Calculated properties

crystal; theory; remark; base-10 logarithm of the limiting high-pressure rate constant k∞ in cm³ molecule⁻¹ s⁻¹ at 100 °C; base-10 logarithm of the limiting high-pressure rate constant k∞ in cm³ molecule⁻¹ s⁻¹ at 200 °C; base-10 logarithm of the limiting high-pressure rate constant k∞ in cm³ molecule⁻¹ s⁻¹ at 300 °C; base-10 logarithm of the limiting high-pressure rate constant k∞ in cm³ molecule⁻¹ s⁻¹ at 400 °C
gas-phase protolysis NbH3Cp2 + CH3OH → NbH3(CH3O)Cp + CpH; transition-state theory with Eckart tunneling on PBE0-D3(BJ)//ωB97X-D3(BJ); the same calculation in ωB97M-V missed its lab check on rates; -33.6; -29.4; -26.7; -24.7
protonolysis reaction IrCl(CO)3(g) + HI(g) → IrI(CO)3(g) + HCl(g); transition-state theory with Eckart tunneling on r²SCAN-D4//ωB97X-D3(BJ); the same calculation in ωB97M-V missed its lab check on rates; -14.3; -14.1; -14.0; -13.8
bimolecular gas-phase abstraction step NH2 + Al(CH3)3 → NH3 + Al(CH2)(CH3)2; transition-state theory with Eckart tunneling on PW6B95-D3(BJ)//ωB97X-D3(BJ); overstated, as the saddle lies below the reactants; -9.6; -10.1; -10.6; -10.8
the gas-phase ligand exchange ReF6 + TiCl4 → ReClF5 + TiCl3F; transition-state theory with Eckart tunneling on PBE0-D3(BJ)//ωB97X-D3(BJ); "not checked against measurements; strong spin-orbit coupling is left out"; -23.5; -21.7; -20.6; -19.7
gas-phase ligand-exchange reaction SiHCl3 + GeH4 → SiH2Cl2 + GeH3Cl; transition-state theory with Eckart tunneling on PBE0-D3(BJ)//ωB97X-D3(BJ); not checked against measurements; -39.0; -33.4; -29.8; -27.2
gas-phase Sb(N(CH3)2)3 + O -> Sb(CH3NCH2)(N(CH3)2)2 + OH; transition-state theory with Eckart tunneling on ωB97M-V//ωB97X-D3(BJ); "in ωB97M-V at 300 °C it's limited by collisions, so only an upper bound; overstated, as the saddle lies below the reactants; the pair may be trapped as a complex"; -9.2; -9.2; -9.2; -9.1
protonolysis reaction SnCl4(g) + PH3(g) → Sn(PH2)Cl3(g) + HCl(g); transition-state theory with Eckart tunneling on CCSD(T)//ωB97X-D3(BJ); "the same calculation in ωB97M-V missed its lab check on rates; its basis overbinds saddles with such heavy atoms, so the barrier is probably too low"; -29.9; -26.3; -23.8; -22.1
the gas-phase protolysis Rh(CH2CHCH2)3 + CH3C(O)OH → Rh(CH2CHCH2)2(CH3C(O)O) + CH3CHCH2; transition-state theory with Eckart tunneling on r²SCAN-D4//ωB97X-D3(BJ); "the same calculation in ωB97M-V missed its lab check on rates; part of the path wasn't followed, so the barrier may be higher"; -20.8; -19.8; -19.0; -18.5